Relaxed structures from a DFT study of these cases:
- a regular As-As bond with added O near the interface of Al2O3 on As-terminated GaAs(001)
- a regular As-As bond near the interface of Al2O3 on As-terminated GaAs(001)

They can include metastable forms and reference structures, such as a clean host or a free molecule. Learned potentials proposed many of the starting structures, and made any amorphous part.

A periodic cell (Al56As56Ga48H4O79), relaxed in r2SCAN:
243
Lattice="11.3358 0 0 0 11.3358 0 -0.0883 -0.3394 31.3893" pbc="T T T"
As 9.627 3.458 0.04
As 3.647 3.502 0.257
As 1.126 6.513 0.269
As 7.561 7.31 0.292
As 0.883 0.398 0.378
H 0.061 5.459 0.517
As 10.342 10.009 0.541
As 4.867 10.144 0.733
As 6.579 0.576 0.917
Ga 8.594 5.275 1.391
Ga 11.175 2.508 1.608
Ga 2.718 5.252 1.68
Ga 5.395 2.664 1.75
Ga 0.053 8.061 1.808
Ga 5.915 8.169 1.862
Ga 2.772 11.011 1.88
Ga 8.597 10.922 2.067
As 7.092 3.96 2.99
As 4.26 6.718 3.022
As 1.333 3.832 3.135
As 9.86 6.665 3.111
As 1.462 9.472 3.241
As 9.955 1.147 3.275
As 4.142 1.151 3.279
As 7.168 9.519 3.434
Ga 5.668 5.311 4.482
Ga 11.296 5.275 4.542
Ga 8.433 2.553 4.559
Ga 2.897 8.048 4.592
Ga 0.018 10.961 4.618
Ga 5.632 11.015 4.643
Ga 2.726 2.531 4.671
Ga 8.568 8.026 4.705
As 7.08 1.092 6.003
As 4.247 3.933 5.978
As 9.885 3.899 6.003
As 1.43 6.657 5.973
As 7.051 6.66 6.026
As 4.254 9.524 6.007
As 9.961 9.529 6.036
As 1.386 1.044 6.063
Ga 5.644 2.493 7.397
Ga 11.285 2.467 7.449
Ga 2.838 5.298 7.445
Ga 8.486 5.275 7.439
Ga 0.056 8.104 7.403
Ga 5.674 8.121 7.441
Ga 2.839 10.948 7.416
Ga 8.503 10.967 7.413
As 4.255 1.043 8.801
As 7.074 3.857 8.831
As 9.939 6.707 8.793
As 1.452 9.517 8.817
As 7.097 9.545 8.844
As 9.893 1.034 8.869
As 1.408 3.873 8.851
As 4.253 6.716 8.869
Ga 2.835 2.426 10.24
Ga 8.545 8.103 10.229
Ga 0.027 10.918 10.215
Ga 5.662 10.981 10.243
Ga 8.447 2.446 10.281
Ga -0.01 5.319 10.256
Ga 5.692 5.277 10.25
Ga 2.849 8.149 10.284
As 1.431 0.982 11.636
As 4.293 3.826 11.633
As 9.865 3.912 11.639
As 7.136 6.682 11.647
As 9.979 9.492 11.636
As 7.043 1.027 11.713
As 1.415 6.739 11.683
As 4.26 9.583 11.685
Ga 11.277 2.42 12.928
Ga 2.884 5.276 12.977
Ga 5.747 8.153 13.001
Ga 8.539 10.895 12.995
Ga 5.621 2.438 13.185
Ga 8.486 5.281 13.171
Ga 0.027 8.141 13.172
Ga 2.845 10.974 13.16
As 1.439 3.786 14.241
As 9.888 1.032 14.349
As 4.354 6.682 14.344
As 7.21 9.465 14.432
As 7.064 3.845 14.626
As 9.947 6.689 14.606
As 1.425 9.587 14.621
As 4.189 1.061 14.662
Ga 0.053 5.062 15.73
Ga 3.022 8.115 15.786
Ga 5.818 10.919 15.81
Ga 8.488 2.283 15.936
Ga -0.022 11.162 15.924
Ga 2.646 2.575 15.986
Ga 5.534 5.257 15.973
Ga 8.588 8.158 16.077
As 1.998 6.072 16.925
As 4.768 9.153 17.081
As 9.548 10.105 17.138
As 10.281 3.447 17.209
As 3.731 4.33 17.393
As 7.034 0.968 17.49
As 0.837 1.596 17.462
As 7.189 6.525 17.467
H 5.913 2.042 17.553
O 3.835 10.403 18.01
H 1.486 6.341 18.329
Al 8.842 5.092 18.584
Al 9.975 9.881 19.426
Al 6.342 7.474 19.608
O 9.787 6.068 19.695
Al 4.18 10.369 19.665
O 10.843 8.363 19.955
O 8.286 4.239 20.107
O 8.344 10.153 20.132
O 5.305 0.379 20.184
O 2.195 7.533 20.244
O 5.04 8.838 20.165
O 2.681 1.989 20.305
O 2.468 10.404 20.251
Al 7.214 0.144 20.351
O 5.472 3.31 20.444
O 5.085 6.319 20.387
Al 1.128 9.112 20.415
O -0.024 10.693 20.463
Al 1.403 0.601 20.553
O 8.226 1.598 20.62
Al 4.411 1.873 20.611
O 0.216 1.999 20.739
O 0.355 4.636 20.657
Al 3.912 7.605 20.716
O 7.71 7.747 20.716
Al 7.236 3.081 20.832
O 2.835 4.708 20.83
Al 1.537 5.936 20.801
Al 9.549 7.417 20.886
Al 1.527 3.289 21.001
Al 9.901 4.749 20.985
Al 4.592 4.775 21.141
Al 9.937 1.666 21.372
Al 7.814 9.221 21.836
O 9.671 3.287 22.141
O 9.542 8.89 22.148
O 9.685 6.071 22.179
O 0.998 9.064 22.192
O 7.17 10.912 22.156
O 1.74 0.648 22.375
O 4.351 1.772 22.383
Al 10.853 10.108 22.428
O 1.294 6.389 22.521
O 3.718 7.739 22.456
O 10.078 0.395 22.564
O 6.988 2.948 22.614
O 1.479 3.476 22.942
O 4.849 4.631 22.858
O 4.136 10.285 22.932
Al 2.031 7.937 23.037
Al 3.396 0.432 23.068
O 6.649 8.501 23.142
Al 4.913 8.831 23.247
Al 5.44 2.626 23.476
Al 8.533 3.088 23.476
Al 1.338 1.841 23.648
Al 1.295 5.096 23.731
Al 7.491 0.231 23.776
Al 9.509 5.964 23.912
O 11.147 10.314 24.23
O 8.598 1.569 24.277
O 5.985 0.962 24.379
O 8.465 4.547 24.403
O 2.751 1.173 24.548
O 8.732 7.421 24.471
Al 10.014 0.423 24.579
Al 4.591 5.109 24.596
O 2.742 5.653 24.608
O 8.618 10.431 24.6
O -0.06 1.811 24.658
O 11.076 5.402 24.661
O 2.041 8.519 24.689
Al 6.72 7.698 24.817
O 4.909 8.282 24.93
O 4.93 3.367 24.952
O 6.266 5.974 25.052
Al 9.104 8.908 25.364
Al 0.756 9.537 25.436
Al 3.476 9.023 25.816
Al 7.481 4.94 25.873
Al 5.596 0.389 26.02
O 4.232 10.618 25.98
Al 2.841 0.573 26.228
O 7.544 8.543 26.273
O 10.711 8.75 26.325
Al -0.048 1.998 26.448
Al 2.715 6.056 26.4
O 1.883 10.384 26.421
O 10.271 0.52 26.532
O 4.135 5.069 26.502
Al 10.803 5.149 26.496
O 8.982 5.662 26.634
Al 4.714 3.416 26.732
O 1.692 1.91 26.831
O 6.978 0.085 26.946
O 4.455 1.547 26.854
O 10.587 3.497 26.983
O 6.539 3.857 26.974
O 1.117 5.635 26.978
O 3.154 7.707 26.977
Al 7.681 8.412 27.995
Al 11.092 8.687 28.14
Al 10.308 0.316 28.303
O 3.73 3.174 28.43
Al 8.825 5.688 28.416
O 7.39 6.745 28.484
Al 1.733 2.391 28.574
O 9.375 8.603 28.636
Al 6.93 0.159 28.663
O 11.188 1.785 28.708
Al 6.804 3.593 28.746
O 10.539 5.539 28.697
O 1.032 7.638 28.707
O 0.177 10.346 28.682
Al 4.437 1.423 28.766
Al 2.954 7.726 28.773
O 8.47 4.049 28.891
Al 1.034 5.758 28.927
O 5.131 -0.213 29.006
O 6.228 1.954 29.006
O 8.781 0.008 29.14
O 2.651 0.901 29.055
Al 10.528 3.556 29.073
O 2.902 5.913 29.079
O 1.05 3.911 29.157
O 7.069 9.537 29.235
O 4.831 7.796 29.296
O 5.647 4.872 29.406
O 2.948 9.448 29.375
Al 3.892 4.506 29.642
Al 1.747 10.754 29.55
Al 6.093 6.579 29.745
Al 4.772 9.558 29.733
Al 8.763 9.715 29.985
H 6.86 0.415 30.848

A periodic cell (Al56As56Ga48H4O79), relaxed in r2SCAN:
243
Lattice="11.3358 0 0 0 11.3358 0 -0.0883 -0.3394 31.3893" pbc="T T T"
As 9.631 3.438 0.036
As 3.66 3.495 0.241
As 1.148 6.509 0.272
As 7.566 7.29 0.286
As 0.899 0.388 0.374
H 0.08 5.453 0.503
As 10.357 9.996 0.541
As 4.874 10.128 0.731
As 6.587 0.56 0.918
Ga 8.602 5.257 1.386
Ga 11.186 2.491 1.601
Ga 5.404 2.654 1.743
Ga 2.732 5.236 1.678
Ga 0.066 8.047 1.812
Ga 5.926 8.152 1.859
Ga 2.783 10.997 1.879
Ga 8.61 10.907 2.066
As 7.102 3.943 2.99
As 4.272 6.702 3.022
As 1.344 3.815 3.131
As 9.87 6.648 3.109
As 1.474 9.459 3.244
As 4.154 1.139 3.277
As 9.966 1.134 3.274
As 7.179 9.503 3.431
Ga 5.68 5.295 4.483
Ga 11.307 5.258 4.54
Ga 8.444 2.536 4.56
Ga 2.909 8.032 4.593
Ga 0.029 10.947 4.619
Ga 5.644 11 4.643
Ga 2.736 2.516 4.67
Ga 8.58 8.01 4.704
As 7.092 1.074 6.005
As 4.26 3.915 5.98
As 9.898 3.881 6.005
As 1.442 6.638 5.974
As 7.065 6.642 6.027
As 4.268 9.507 6.009
As 9.973 9.512 6.036
As 1.4 1.027 6.065
Ga 5.655 2.474 7.4
Ga 2.851 5.279 7.447
Ga 8.499 5.257 7.442
Ga 0.067 8.086 7.404
Ga 5.689 8.102 7.443
Ga 2.852 10.93 7.419
Ga 8.516 10.947 7.416
Ga 11.298 2.448 7.452
As 4.269 1.023 8.806
As 7.087 3.837 8.834
As 9.953 6.687 8.797
As 1.464 9.496 8.82
As 7.112 9.524 8.849
As 9.908 1.013 8.873
As 1.423 3.853 8.856
As 4.268 6.694 8.872
Ga 2.849 2.404 10.247
Ga 8.561 8.083 10.237
Ga 0.041 10.896 10.221
Ga 5.676 10.959 10.247
Ga 8.461 2.425 10.284
Ga 0.005 5.298 10.259
Ga 5.705 5.253 10.258
Ga 2.862 8.125 10.286
As 1.446 0.958 11.645
As 4.307 3.801 11.644
As 9.88 3.889 11.64
As 9.998 9.469 11.648
As 7.06 1.004 11.717
As 1.432 6.714 11.687
As 7.151 6.659 11.653
As 4.272 9.56 11.687
Ga 11.291 2.398 12.932
Ga 2.894 5.25 12.988
Ga 5.757 8.13 13.003
Ga 8.556 10.875 13.003
Ga 5.637 2.408 13.194
Ga 8.505 5.257 13.174
Ga 0.051 8.116 13.183
Ga 2.86 10.945 13.169
As 1.452 3.756 14.255
As 9.908 1.011 14.358
As 4.367 6.658 14.35
As 7.223 9.44 14.432
As 7.082 3.818 14.626
As 9.97 6.66 14.609
As 1.45 9.557 14.643
As 4.208 1.024 14.674
Ga 0.068 5.031 15.748
Ga 3.045 8.077 15.814
Ga 5.844 10.888 15.828
Ga 8.509 2.265 15.945
Ga -0.009 11.136 15.937
Ga 2.666 2.541 15.997
Ga 5.552 5.228 15.967
Ga 8.602 8.126 16.068
As 2.023 6.028 16.942
As 4.784 9.135 17.125
As 9.538 10.088 17.123
As 10.287 3.429 17.238
As 3.762 4.288 17.395
As 7.194 6.512 17.444
As 7.045 0.958 17.497
As 0.851 1.567 17.481
H 5.926 2.034 17.549
O 3.84 10.411 18.003
H 1.52 6.291 18.35
Al 8.819 5.093 18.593
Al 9.952 9.911 19.418
Al 6.303 7.544 19.537
O 9.77 6.083 19.684
Al 4.161 10.438 19.665
O 10.817 8.393 19.946
O 8.254 4.27 20.131
O 8.325 10.203 20.12
O 5.28 0.454 20.183
O 2.161 7.582 20.22
O 5.027 8.924 20.184
O 2.448 10.456 20.245
Al 7.19 0.19 20.334
O 2.662 2.034 20.335
O 5.031 6.396 20.277
Al 1.102 9.152 20.405
Al 1.369 0.647 20.534
O 5.444 3.381 20.497
O -0.05 10.728 20.45
O 8.186 1.645 20.64
Al 4.39 1.942 20.647
O 0.185 2.042 20.739
O 0.33 4.675 20.675
Al 3.883 7.678 20.678
O 7.682 7.789 20.66
O 2.809 4.747 20.808
Al 1.518 5.979 20.79
Al 7.2 3.13 20.883
Al 9.52 7.442 20.861
Al 1.508 3.333 21.01
Al 9.877 4.776 20.989
Al 4.569 4.888 21.135
Al 9.908 1.696 21.376
Al 7.789 9.245 21.798
O 9.513 8.916 22.129
O 7.151 10.935 22.148
O 9.634 3.313 22.154
O 9.651 6.104 22.167
O 0.974 9.101 22.183
O 1.697 0.677 22.37
O 4.344 1.77 22.418
O 3.684 7.81 22.414
Al 10.825 10.133 22.424
O 1.281 6.429 22.514
O 10.044 0.419 22.563
O 6.943 2.948 22.671
O 4.821 5.008 22.82
O 1.47 3.502 22.944
Al 3.338 0.426 23.047
Al 2.015 7.979 23.024
O 4.145 10.315 22.97
O 6.652 8.521 23.124
Al 4.913 8.841 23.217
Al 8.515 3.097 23.502
Al 5.498 2.399 23.578
Al 1.324 1.871 23.657
Al 1.295 5.131 23.72
Al 7.528 0.194 23.773
Al 9.499 5.979 23.898
O 11.148 10.344 24.221
O 8.581 1.57 24.293
O 6.01 0.869 24.43
O 8.47 4.561 24.419
O 2.736 1.169 24.544
O 8.729 7.431 24.47
Al 10.018 0.441 24.6
Al 4.603 5.162 24.553
O 11.066 5.418 24.641
O 2.71 5.683 24.622
O 8.637 10.426 24.614
O 11.264 1.836 24.671
O 2.045 8.569 24.68
Al 6.731 7.704 24.799
O 4.935 3.391 24.867
O 4.915 8.275 24.899
O 6.286 5.997 25.09
Al 9.107 8.903 25.379
Al 0.752 9.572 25.434
Al 3.496 8.983 25.791
Al 7.492 4.962 25.889
O 4.201 10.586 26.026
Al 5.592 0.313 26.075
Al 2.821 0.577 26.23
O 7.541 8.549 26.272
O 10.715 8.759 26.319
Al 2.703 6.033 26.408
O 1.819 10.444 26.447
O 10.263 0.533 26.538
Al -0.049 2.01 26.47
O 4.133 5.053 26.47
Al 10.798 5.149 26.46
Al 4.724 3.409 26.673
O 9.003 5.68 26.652
O 4.472 1.543 26.826
O 1.702 1.948 26.817
O 6.54 3.84 26.946
O 6.989 0.037 26.979
O 10.58 3.513 26.989
O 1.093 5.639 26.986
O 3.148 7.694 26.964
Al 7.678 8.417 27.995
Al 11.095 8.691 28.133
Al 10.309 0.319 28.308
O 3.733 3.168 28.407
Al 8.835 5.694 28.438
O 7.392 6.747 28.481
Al 1.753 2.404 28.562
O 9.376 8.601 28.628
Al 6.938 0.154 28.695
O 11.199 1.791 28.688
Al 6.797 3.592 28.726
O 1.032 7.641 28.705
O 0.167 10.346 28.692
Al 4.443 1.427 28.755
O 10.534 5.533 28.774
Al 2.953 7.725 28.762
O 8.457 4.053 28.886
Al 1.026 5.76 28.932
O 5.132 -0.212 29.009
O 2.656 0.899 29.029
O 6.232 1.951 28.998
Al 10.538 3.567 29.082
O 2.901 5.909 29.051
O 8.79 0.006 29.157
O 1.063 3.912 29.161
O 4.831 7.795 29.287
O 7.076 9.532 29.252
O 5.643 4.872 29.382
O 2.949 9.446 29.364
Al 1.75 10.756 29.532
Al 3.891 4.501 29.618
Al 6.092 6.575 29.737
Al 4.769 9.556 29.73
Al 8.776 9.707 29.988
H 6.868 0.402 30.849

A periodic cell (Al56As56Ga48H4O79), relaxed in r2SCAN:
243
Lattice="11.3358 0 0 0 11.3358 0 -0.0883 -0.3394 31.3893" pbc="T T T"
As 9.634 3.424 0.046
As 3.665 3.5 0.24
As 1.158 6.504 0.284
As 7.55 7.257 0.302
As 0.891 0.364 0.385
H 0.085 5.447 0.49
As 10.344 9.977 0.546
As 4.87 10.106 0.734
As 6.578 0.542 0.932
Ga 8.586 5.229 1.398
Ga 11.175 2.465 1.618
Ga 2.724 5.215 1.696
Ga 5.392 2.636 1.753
Ga 0.056 8.02 1.828
Ga 5.913 8.121 1.87
Ga 2.775 10.968 1.889
Ga 8.595 10.881 2.084
As 7.095 3.912 3.013
As 4.263 6.674 3.05
As 9.857 6.618 3.126
As 1.336 3.786 3.153
As 4.143 1.111 3.289
As 9.96 1.103 3.297
As 1.466 9.431 3.26
As 7.161 9.47 3.451
Ga 5.672 5.261 4.507
Ga 8.432 2.503 4.584
Ga 11.292 5.225 4.563
Ga 2.896 8 4.617
Ga 0.021 10.91 4.642
Ga 2.725 2.478 4.693
Ga 8.566 7.976 4.724
Ga 5.621 10.965 4.666
As 7.081 1.031 6.026
As 9.883 3.847 6.041
As 4.253 3.873 6.005
As 1.429 6.606 6.001
As 4.241 9.475 6.05
As 1.393 0.983 6.096
As 7.055 6.605 6.058
As 9.964 9.472 6.062
Ga 5.643 2.421 7.424
Ga 0.054 8.045 7.44
Ga 8.506 10.908 7.439
Ga 11.285 2.399 7.476
Ga 2.839 5.239 7.466
Ga 8.479 5.219 7.487
Ga 5.679 8.071 7.468
Ga 2.817 10.879 7.484
As 4.272 0.963 8.848
As 9.944 6.652 8.841
As 9.892 0.966 8.91
As 1.417 3.799 8.87
As 7.07 3.773 8.872
As 4.253 6.663 8.889
As 1.403 9.459 8.906
As 7.113 9.484 8.881
Ga 2.834 2.342 10.26
Ga 8.464 2.372 10.332
Ga -0.01 5.226 10.274
Ga 5.672 5.201 10.263
Ga 2.845 8.077 10.323
Ga 8.564 8.063 10.285
Ga 11.292 10.85 10.335
Ga 5.694 10.909 10.3
As 7.18 6.568 11.63
As 1.423 0.923 11.686
As 4.268 3.758 11.651
As 9.888 3.823 11.69
As 1.408 6.635 11.694
As 4.281 9.507 11.718
As 7.083 0.951 11.803
As 9.876 9.456 11.833
Ga 5.734 7.965 12.944
Ga 11.253 2.313 13.022
Ga 2.794 5.124 13.026
Ga 5.709 2.46 13.169
Ga 8.535 5.223 13.213
Ga 0.043 8.029 13.188
Ga 2.859 10.916 13.178
Ga 8.446 10.885 13.33
As 4.371 6.486 14.264
As 1.314 3.734 14.386
As 10.017 0.953 14.612
As 4.142 1.196 14.561
As 7.033 9.148 14.617
As 1.535 9.416 14.59
As 7.146 3.782 14.663
As 10.011 6.61 14.651
Ga 3.309 8.113 15.679
Ga 0.021 5.041 15.946
Ga 2.721 2.611 15.987
Ga 5.588 5.188 15.955
Ga 8.654 2.395 16.105
Ga 8.65 8.01 16.128
Ga 0.228 10.875 16.059
Ga 5.1 0.2 16.497
As 5.418 9.192 16.493
As 2.142 6.133 16.91
As 9.533 10.071 17.081
As 3.791 4.333 17.407
As 10.266 3.544 17.539
As 7.132 6.518 17.467
As 1.776 0.892 17.576
As 7.031 1.229 17.668
O 3.583 0.041 17.821
H 6.258 2.525 17.989
H 1.694 6.406 18.328
Al 8.762 5.145 18.598
Al 4.097 10.59 19.34
Al 9.933 9.948 19.386
Al 6.31 7.56 19.513
O 9.726 6.154 19.678
O 4.904 8.969 19.709
O 10.791 8.437 19.919
O 5.245 0.468 20.119
O 8.325 10.272 20.099
O 2.468 10.406 20.085
O 8.204 4.373 20.187
O 2.116 7.613 20.162
Al 7.191 0.266 20.288
O 2.687 2.103 20.321
O 5.013 6.492 20.273
Al 1.077 9.181 20.342
Al 1.392 0.688 20.394
O -0.039 10.766 20.384
O 5.432 3.445 20.517
Al 3.846 7.806 20.531
Al 4.404 1.983 20.63
O 8.189 1.713 20.658
O 0.203 2.078 20.66
O 0.326 4.73 20.66
O 7.646 7.872 20.653
O 2.812 4.799 20.781
Al 1.519 6.019 20.773
Al 7.186 3.192 20.898
Al 9.504 7.496 20.852
Al 1.509 3.379 20.969
Al 9.866 4.836 20.963
Al 4.561 4.972 21.136
Al 9.93 1.757 21.333
Al 7.796 9.32 21.789
O 9.667 3.362 22.138
O 9.517 8.976 22.106
O 0.987 9.154 22.122
O 7.145 10.996 22.125
O 9.662 6.163 22.157
O 1.729 0.689 22.275
O 3.703 7.935 22.281
O 4.382 1.784 22.398
Al 10.847 10.188 22.375
O 10.079 0.472 22.52
O 1.319 6.474 22.496
O 6.949 2.999 22.685
O 4.821 5.112 22.816
O 1.479 3.527 22.9
Al 3.351 0.448 22.995
Al 2.042 8.04 22.952
O 4.176 10.352 23.025
O 6.662 8.576 23.124
Al 4.918 8.864 23.216
Al 8.541 3.132 23.479
Al 1.33 1.878 23.578
Al 5.512 2.416 23.577
Al 1.314 5.159 23.685
Al 7.541 0.234 23.754
Al 9.512 6.013 23.88
O 11.175 10.384 24.175
O 8.608 1.601 24.265
O 6.039 0.906 24.434
O 8.498 4.589 24.412
O 2.726 1.177 24.493
O 8.733 7.458 24.46
Al 10.041 0.471 24.559
O -0.046 1.861 24.623
Al 4.611 5.201 24.55
O 11.084 5.446 24.611
O 2.715 5.684 24.618
O 2.054 8.576 24.622
O 8.656 10.459 24.585
O 4.924 3.423 24.845
Al 6.735 7.724 24.79
O 4.895 8.256 24.877
O 6.307 6.016 25.093
Al 9.107 8.935 25.361
Al 0.764 9.581 25.379
Al 3.479 9.015 25.77
Al 7.515 4.98 25.88
O 4.235 10.599 26.008
Al 5.616 0.332 26.067
Al 2.843 0.582 26.179
O 7.545 8.575 26.263
O 10.728 8.791 26.283
Al -0.019 2.034 26.414
Al 10.815 5.154 26.417
Al 2.704 6.051 26.393
O 1.868 10.417 26.39
O 10.295 0.561 26.507
O 4.143 5.081 26.471
Al 4.731 3.431 26.656
O 9.031 5.694 26.653
O 4.482 1.559 26.805
O 1.717 1.93 26.804
O 6.553 3.852 26.928
O 3.138 7.717 26.945
O 7.009 0.055 26.974
O 10.612 3.525 26.956
O 1.091 5.66 26.978
Al 7.697 8.431 27.987
Al 11.116 8.716 28.099
Al 10.331 0.352 28.277
O 3.741 3.177 28.395
Al 8.856 5.696 28.438
Al 1.757 2.406 28.548
O 7.419 6.762 28.486
O 9.402 8.626 28.602
Al 6.952 0.167 28.689
Al 4.449 1.435 28.738
O 11.213 1.813 28.698
Al 6.806 3.6 28.709
O 1.035 7.655 28.695
Al 2.957 7.74 28.743
O 0.189 10.372 28.662
O 10.544 5.527 28.816
O 8.468 4.053 28.877
Al 1.032 5.772 28.921
O 5.143 -0.206 29.004
O 2.665 0.912 29.038
O 6.239 1.96 28.988
O 2.906 5.926 29.045
O 8.816 0.037 29.136
Al 10.56 3.578 29.1
O 1.086 3.924 29.153
O 7.111 9.553 29.247
O 4.845 7.812 29.267
O 5.648 4.882 29.363
O 2.951 9.457 29.359
Al 1.756 10.77 29.536
Al 3.895 4.511 29.606
Al 6.101 6.583 29.725
Al 4.765 9.566 29.727
Al 8.814 9.741 29.957
H 6.874 0.379 30.864

A periodic cell (Al56As56Ga48H4O79, charge +1, net moment 1 μB), relaxed in r2SCAN:
243
Lattice="11.3358 0 0 0 11.3358 0 -0.0883 -0.3394 31.3893" pbc="T T T"
As 10.134 3.989 0.192
As 3.611 3.519 0.261
As 1.224 6.613 0.273
As 7.529 7.333 0.315
As 0.87 0.393 0.383
H 11.244 5.136 0.362
As 10.324 10.009 0.551
As 4.84 10.142 0.734
As 6.547 0.566 0.926
Ga 8.501 5.398 1.554
Ga 11.292 2.458 1.712
Ga 5.35 2.658 1.747
Ga 2.72 5.279 1.693
Ga 0.059 8.061 1.816
Ga 5.883 8.186 1.886
Ga 2.76 11.011 1.899
Ga 8.572 10.909 2.073
As 7.06 3.941 3.003
As 4.249 6.731 3.049
As 1.371 3.857 3.19
As 9.875 6.704 3.173
As 4.132 1.153 3.298
As 9.919 1.158 3.272
As 1.451 9.479 3.259
As 7.153 9.524 3.454
Ga 5.66 5.331 4.507
Ga 8.426 2.568 4.591
Ga 11.295 5.278 4.589
Ga 2.889 8.061 4.62
Ga 0.015 10.979 4.627
Ga 2.751 2.54 4.718
Ga 5.628 11.025 4.667
Ga 8.563 8.063 4.751
As 7.076 1.101 6.021
As 4.263 3.946 6.008
As 9.88 3.903 6.028
As 1.429 6.668 5.997
As 7.053 6.668 6.043
As 4.25 9.533 6.024
As 1.381 1.056 6.075
As 9.963 9.561 6.059
Ga 5.65 2.501 7.429
Ga 0.052 8.118 7.425
Ga 2.833 10.956 7.435
Ga 8.501 10.983 7.444
Ga 11.284 2.47 7.476
Ga 2.84 5.307 7.471
Ga 8.482 5.284 7.466
Ga 5.67 8.128 7.461
As 4.252 1.048 8.812
As 9.937 6.716 8.806
As 1.451 9.524 8.832
As 9.893 1.043 8.892
As 1.409 3.879 8.866
As 7.077 3.864 8.852
As 4.255 6.723 8.886
As 7.094 9.55 8.857
Ga 8.542 8.108 10.246
Ga 0.027 10.922 10.234
Ga 2.835 2.43 10.257
Ga 8.448 2.454 10.306
Ga -0.01 5.326 10.271
Ga 5.692 5.281 10.271
Ga 2.847 8.154 10.302
Ga 5.658 10.985 10.258
As 1.432 0.985 11.648
As 4.293 3.827 11.644
As 9.98 9.493 11.647
As 7.042 1.029 11.723
As 9.867 3.919 11.651
As 1.415 6.741 11.692
As 7.136 6.685 11.66
As 4.259 9.587 11.696
Ga 11.279 2.424 12.939
Ga 2.883 5.276 12.986
Ga 5.745 8.155 13.013
Ga 8.539 10.897 13.003
Ga 5.62 2.438 13.198
Ga 8.487 5.284 13.186
Ga 0.028 8.141 13.184
Ga 2.846 10.975 13.173
As 1.444 3.784 14.249
As 4.352 6.68 14.348
As 9.889 1.032 14.352
As 7.213 9.465 14.435
As 7.064 3.843 14.632
As 9.95 6.688 14.613
As 1.428 9.585 14.629
As 4.191 1.059 14.672
Ga 0.055 5.058 15.735
Ga 3.02 8.108 15.792
Ga 5.821 10.917 15.815
Ga 8.49 2.28 15.941
Ga -0.021 11.159 15.925
Ga 2.65 2.573 15.996
Ga 5.533 5.255 15.975
Ga 8.589 8.157 16.079
As 1.996 6.068 16.933
As 4.769 9.148 17.079
As 9.54 10.112 17.13
As 10.285 3.441 17.209
As 3.733 4.33 17.398
As 7.033 0.968 17.493
As 0.839 1.589 17.464
As 7.189 6.524 17.457
H 5.911 2.041 17.557
O 3.833 10.403 17.997
H 1.478 6.333 18.336
Al 8.841 5.089 18.567
Al 9.979 9.879 19.413
Al 6.343 7.473 19.595
O 9.788 6.066 19.674
Al 4.181 10.365 19.652
O 10.848 8.362 19.943
O 8.287 4.235 20.089
O 8.35 10.149 20.123
O 5.304 0.374 20.173
O 2.201 7.536 20.235
O 5.042 8.837 20.16
O 2.47 10.402 20.238
Al 7.216 0.139 20.328
O 2.682 1.988 20.29
O 5.473 3.304 20.428
O 5.09 6.316 20.38
Al 1.133 9.111 20.402
Al 1.405 0.599 20.533
O -0.024 10.691 20.457
O 8.229 1.592 20.608
Al 4.411 1.868 20.594
O 0.357 4.635 20.639
O 0.22 1.996 20.729
Al 3.916 7.601 20.707
O 7.711 7.745 20.703
Al 7.238 3.075 20.809
O 2.836 4.708 20.816
Al 1.538 5.937 20.777
Al 9.55 7.415 20.863
Al 1.53 3.289 20.977
Al 9.903 4.745 20.96
Al 4.592 4.768 21.121
Al 9.939 1.661 21.355
Al 7.817 9.219 21.821
O 9.675 3.284 22.124
O 9.543 8.884 22.139
O 7.167 10.906 22.14
O 9.684 6.068 22.154
O 1.003 9.065 22.182
O 1.745 0.64 22.359
O 4.351 1.767 22.368
O 3.724 7.73 22.449
Al 10.855 10.103 22.407
O 1.296 6.389 22.502
O 10.08 0.392 22.554
O 6.989 2.948 22.593
O 4.844 4.604 22.846
O 1.482 3.473 22.922
O 4.129 10.276 22.948
Al 2.035 7.936 23.019
Al 3.399 0.429 23.056
O 6.654 8.497 23.137
Al 4.918 8.825 23.238
Al 5.434 2.645 23.447
Al 8.532 3.084 23.451
Al 1.339 1.838 23.618
Al 1.301 5.092 23.7
Al 7.482 0.231 23.756
Al 9.506 5.962 23.878
O 11.138 10.303 24.218
O 8.594 1.568 24.261
O 5.979 0.959 24.366
O 8.469 4.543 24.386
Al 10.007 0.416 24.543
O 2.746 1.176 24.537
O 8.735 7.409 24.47
O -0.061 1.806 24.63
Al 4.59 5.102 24.58
O 11.074 5.395 24.631
O 2.744 5.643 24.592
O 8.609 10.43 24.592
O 2.041 8.505 24.681
Al 6.721 7.693 24.809
O 4.954 3.367 24.948
O 4.913 8.276 24.925
O 6.263 5.968 25.041
Al 9.105 8.907 25.348
Al 0.756 9.527 25.416
Al 7.478 4.931 25.846
Al 3.478 9.015 25.803
Al 5.594 0.384 26.003
O 4.227 10.614 25.981
Al 2.836 0.56 26.208
O 7.552 8.528 26.273
O 10.711 8.747 26.317
Al -0.043 1.99 26.402
Al 10.801 5.15 26.442
Al 2.713 6.056 26.377
O 1.874 10.377 26.41
O 10.27 0.53 26.527
O 4.125 5.059 26.497
O 8.978 5.63 26.635
Al 4.718 3.411 26.72
O 4.456 1.544 26.848
O 1.68 1.888 26.836
O 6.972 0.081 26.939
O 10.607 3.496 26.964
O 6.551 3.86 26.975
O 1.106 5.642 26.954
O 3.152 7.702 26.974
Al 7.694 8.397 27.994
Al 11.096 8.693 28.124
Al 10.304 0.324 28.293
O 3.734 3.165 28.431
Al 8.823 5.653 28.412
O 7.41 6.73 28.509
Al 1.74 2.385 28.569
O 9.384 8.61 28.635
Al 6.926 0.144 28.653
O 11.156 1.798 28.745
Al 6.813 3.579 28.734
O 10.535 5.524 28.698
O 1.025 7.631 28.701
O 0.174 10.354 28.681
Al 4.439 1.414 28.753
Al 2.95 7.719 28.77
O 8.504 3.992 28.919
Al 1.033 5.753 28.886
O 5.13 -0.221 29.008
O 6.235 1.945 29.012
Al 10.54 3.562 28.952
O 8.779 0.026 29.149
O 2.651 0.9 29.065
O 1.052 3.912 29.12
O 2.895 5.904 29.072
O 7.08 9.531 29.23
O 4.832 7.789 29.299
O 5.659 4.858 29.411
O 2.942 9.442 29.372
Al 1.746 10.752 29.542
Al 3.894 4.5 29.634
Al 4.762 9.551 29.73
Al 6.091 6.57 29.75
Al 8.772 9.724 29.972
H 6.831 0.393 30.856
